Q: What does PBE+SOC give for RbCuTe (space group P4/nmm)?
A: The calculated smallest direct gap is 0.422 eV.